Simulation summary

Calculations on MgZnSi2P4 (space group Cm) with r²SCAN yield an electron effective mass m* of 0.37 m₀.